Q: What does r2SCAN+SOC give for CB electrons in wurtzite-derived Mg2PN3?
A: The Seebeck coefficient at 300 K (doping 1e+18 per cm³) is -375 μV/K, the Seebeck coefficient at 300 K (doping 1e+19 per cm³) is -187 μV/K, the Seebeck coefficient at 300 K (doping 1e+20 per cm³) is -60 μV/K and the Seebeck coefficient at 300 K (doping 1e+21 per cm³) is -47 μV/K.

Task: estimate the r2SCAN+SOC result for holes in MgF2 (Pbcn) (remark: The holes are so heavy that they may hop rather than move in bands, which the calculation assumes).
Answer: Seebeck coefficient at 300 K (doping 1e+18 per cm³) 823 μV/K, Seebeck coefficient at 300 K (doping 1e+19 per cm³) 625 μV/K, Seebeck coefficient at 300 K (doping 1e+20 per cm³) 429 μV/K and Seebeck coefficient at 300 K (doping 1e+21 per cm³) 246 μV/K

Task: estimate the r2SCAN+SOC result for CB electrons in Ag2SiSe3 (Cmc21, orthorhombic).
Answer: Seebeck coefficient at 300 K (doping 1e+18 per cm³) -264 μV/K, Seebeck coefficient at 300 K (doping 1e+19 per cm³) -101 μV/K and Seebeck coefficient at 300 K (doping 1e+20 per cm³) -28 μV/K

Task: estimate the r2SCAN+SOC result for electrons in Hg3AsS4Cl (P63mc).
Answer: Seebeck coefficient at 300 K (doping 1e+18 per cm³) -434 μV/K, Seebeck coefficient at 300 K (doping 1e+19 per cm³) -239 μV/K and Seebeck coefficient at 300 K (doping 1e+20 per cm³) -73 μV/K

Task: estimate the HSE06+SOC result for electrons in Cu3PSe4 (Pmn21).
Answer: Seebeck coefficient at 300 K (doping 1e+18 per cm³) -389 μV/K, Seebeck coefficient at 300 K (doping 1e+19 per cm³) -226 μV/K, Seebeck coefficient at 300 K (doping 1e+20 per cm³) -106 μV/K and Seebeck coefficient at 300 K (doping 1e+21 per cm³) -46 μV/K

Q: What does r2SCAN+SOC give for p-type conduction in cubic KSF (Fm-3m, cubic) (remark: The holes are so heavy that they may hop rather than move in bands, which the calculation assumes)?
A: The Seebeck coefficient at 300 K (doping 1e+18 per cm³) is 854 μV/K, the Seebeck coefficient at 300 K (doping 1e+19 per cm³) is 655 μV/K, the Seebeck coefficient at 300 K (doping 1e+20 per cm³) is 457 μV/K and the Seebeck coefficient at 300 K (doping 1e+21 per cm³) is 259 μV/K.

Task: estimate the r2SCAN+SOC result for p-type conduction in LuRh3C (lutetium rhodium carbide) (Pm-3m, cubic) (remark: The undoped crystal's own electrons and holes change the coefficient by 10 μV/K or more up to 10²⁰ per cm³ at 300 K, up to 10²¹ at 600 K and up to 10²¹ at 900 K, and the second set's often at heavier doping and lower temperature too. Those values, of which some even have their sign reversed, hang on the overlap, and on giving electrons and holes the same relaxation time. r2SCAN can close a real gap. HSE06 gives these bands no gap).
Answer: Seebeck coefficient at 300 K (doping 1e+18 per cm³) -11 μV/K, Seebeck coefficient at 300 K (doping 1e+19 per cm³) -10 μV/K, Seebeck coefficient at 300 K (doping 1e+20 per cm³) -7 μV/K and Seebeck coefficient at 300 K (doping 1e+21 per cm³) 54 μV/K

Task: estimate the HSE06+SOC result for CB electrons in ordered Mg0.2Hg0.8S (I-4m2, tetragonal).
Answer: Seebeck coefficient at 300 K (doping 1e+18 per cm³) -221 μV/K, Seebeck coefficient at 300 K (doping 1e+19 per cm³) -77 μV/K and Seebeck coefficient at 300 K (doping 1e+20 per cm³) -22 μV/K